Computed values

Nb3TiC2Ge2 (P3m1) | r2SCAN+SOC | DOS within ~0.2 eV of EF 0.462 states/eV per atom
K2PdH6 (Fm-3m) | SCAN+rVV10 | volume per atom 14.4 Å^3/atom
Pt3Cu2In (Cmmm), (010) facet, slab thickness = 12.1 Å | HSE06 | work function Φ 4.73 eV
Co2PtNi3 (Amm2), (010) facet, slab thickness = 6.4 Å | PBEsol | mean distance to the closest neighbouring atom 2.371 Å | distance between the top and bottom atomic planes of the slab 5.214 Å | shortest nearest-neighbor distance 2.309 Å